Within PBEsol on HSE06 geometries, Se on Si's site next to a vacancy of Si in diamond cubic Si (Fd-3m) (charge 0, spin 1, about C3v symmetry, nucleus: Si with 4 Si at 2.36 Å, 3.96 Å from the atom with the most spin, mean of 3 alike) (remark: the ground state is unsure; the isotropic part lacks core polarization) is found to have a Si-29 contact hyperfine constant of -9.84 MHz and a b(²⁹Si) (A∥ = a + 2b) of -1.59 MHz.

Within HSE06, a nearest-neighbor V_O–V_O pair in alpha-quartz silicon(IV) oxide (charge +1, spin 1/2, about C1 symmetry, nucleus: Si with 4 O at 1.61 to 1.62 Å, 3.07 Å from the atom with the most spin) (remark: this charge is never the stable one; the isotropic part lacks core polarization) is found to have a Si-29 contact hyperfine constant of -23.5 MHz and a b(²⁹Si) (A∥ = a + 2b) of -1.78 MHz.

Within HSE06, the point defect V_Si in sinoite (disilicon dinitride oxide) (charge -3, spin 1/2, about C1 symmetry, nucleus: Si with 1 O at 1.63 Å and 3 N at 1.65 to 1.74 Å, 1.65 Å from the atom with the most spin) (remark: the isotropic part lacks core polarization) is found to have a Si-29 contact hyperfine constant of 30.6 MHz and a b(²⁹Si) (A∥ = a + 2b) of -1.70 MHz.

The point defect V_Hf in hafnon (hafnium(IV) silicate) (charge +1, spin 1/2, about C1 symmetry, nucleus: Si with 4 O at 1.62 to 1.63 Å, 3.43 Å from the atom with the most spin) was studied in r2SCAN on HSE06 geometries (remark: the state is in doubt; the isotropic part lacks core polarization), where its Si-29 contact hyperfine constant equals 2.08 MHz and its b(²⁹Si) (A∥ = a + 2b) equals -0.34 MHz.

Within DD-PBE0 on HSE06 geometries, the point defect Ta_i in β-trisilicon tetranitride (P6_3/m) (charge +2, spin 3/2, about S6 symmetry, nucleus: Si with 4 N at 1.70 to 1.78 Å, 2.85 Å from the atom with the most spin, mean of 6 alike) (remark: the isotropic part lacks core polarization) is found to have a Si-29 contact hyperfine constant of -1.48 MHz and a b(²⁹Si) (A∥ = a + 2b) of -0.52 MHz.

The point defect V_Si in 3C-carborundum (3C polytype, charge -1, spin 3/2, about Td symmetry, nucleus: Si with 4 C at 1.89 Å, 3.46 Å from the atom with the most spin, mean of 12 alike) was studied in DD-PBE0 on HSE06 geometries (remark: the isotropic part lacks core polarization), where its Si-29 contact hyperfine constant equals 0.39 MHz and its b(²⁹Si) (A∥ = a + 2b) equals -0.15 MHz.

A nearest-neighbor P_Ge–V_Si pair in zinc blende Si0.5Ge0.5 (an ordered alloy, charge -1, spin 1, about C3v symmetry, nucleus: Si with 4 Ge at 2.40 to 2.41 Å, 6.23 Å from the atom with the most spin, mean of 6 alike) was studied in HSE06 (remark: the ground state is unsure; the isotropic part lacks core polarization), where its Si-29 contact hyperfine constant equals -5.18 MHz and its b(²⁹Si) (A∥ = a + 2b) equals -1.13 MHz.

Within HSE06, a nearest-neighbor Si_Zn–V_Zn pair in wurtzite zinc monoxide (P6_3mc) (charge +1, spin 1/2, about C1 symmetry, nucleus: Si with 4 O at 1.62 to 1.67 Å, part of the defect, 5.28 Å from the atom with the most spin) (remark: the isotropic part lacks core polarization) is found to have a Si-29 contact hyperfine constant of 0.09 MHz and a b(²⁹Si) (A∥ = a + 2b) of -0.10 MHz.